Q: What does r²SCAN give for Sn3Zr4GaTe2S2 (#111)?
A: The mass per unit volume is 7.01 g/cm3, the formation energy with respect to competing phases is 101 meV/atom, the cohesive energy (E_coh) is 4.73 eV/atom and the electronic density of states at the Fermi level N(E_F) is 0.22 per eV per atom.

Task: estimate the r²SCAN result for Hf4Tl2N3 (#164).
Answer: mass per unit volume 13.61 g/cm3, formation energy with respect to competing phases 111 meV/atom, cohesive energy (E_coh) 6.10 eV/atom and electronic density of states at the Fermi level N(E_F) 0.26 per eV per atom

Task: estimate the r²SCAN result for AlPr12Ge8Si3 (#38).
Answer: mass per unit volume 6.40 g/cm3, formation energy with respect to competing phases 21 meV/atom and electronic density of states at the Fermi level N(E_F) 0.50 per eV per atom

Q: What does optB86b-vdW give for Sr2BaAs2S6 (#9)?
A: The mass per unit volume is 3.85 g/cm3 and the formation energy with respect to competing phases is 33 meV/atom.

Q: What does r²SCAN give for Mn3B (#63)?
A: The mass per unit volume is 6.77 g/cm3, the formation energy with respect to competing phases is 18 meV/atom, the cohesive energy (E_coh) is 4.19 eV/atom and the electronic density of states at the Fermi level N(E_F) is 0.23 per eV per atom.

In experiments on CuO (tenorite, C2/c), the density is 6.509 g/cm³ (299 K, X-ray density).
Q: What does r2SCAN+U+rVV10 give for tetragonal cupric oxide (#139)?
A: The mass per unit volume is 6.65 g/cm3.

Task: estimate the r²SCAN result for Hf5Si4 (#92).
Answer: mass per unit volume 10.50 g/cm3, formation energy with respect to competing phases 6 meV/atom, cohesive energy (E_coh) 6.45 eV/atom and electronic density of states at the Fermi level N(E_F) 0.51 per eV per atom

Q: What does r²SCAN give for Mn2As2O7 (C2)?
A: The mass per unit volume is 4.45 g/cm3, the formation energy with respect to competing phases is 30 meV/atom and the cohesive energy (E_coh) is 4.56 eV/atom.

Task: estimate the r²SCAN result for Pt3Mg2Sc3 (#193).
Answer: mass per unit volume 8.44 g/cm3, formation energy with respect to competing phases -1 meV/atom, cohesive energy (E_coh) 5.11 eV/atom and electronic density of states at the Fermi level N(E_F) 0.68 per eV per atom

Task: estimate the r2SCAN+U result for SrLaPrCo2ThO8 (P4mm).
Answer: mass per unit volume 7.05 g/cm3 and formation energy with respect to competing phases 27 meV/atom

Q: What does r²SCAN give for HfPd5Pb2 (I4/mmm)?
A: The mass per unit volume is 11.69 g/cm3, the cohesive energy (E_coh) is 4.48 eV/atom and the electronic density of states at the Fermi level N(E_F) is 0.557 per eV per atom.

Task: estimate the r2SCAN+U result for TaNi2K3O6 (#12).
Answer: mass per unit volume 5.56 g/cm3 and formation energy with respect to competing phases 93 meV/atom